{"formula": "rhombohedral Cl₂PZr₂", "sg": "No. 166", "xc": "r2SCAN+rVV10, from the Fermi surface", "average plasma frequency ωp [eV]": 1.74}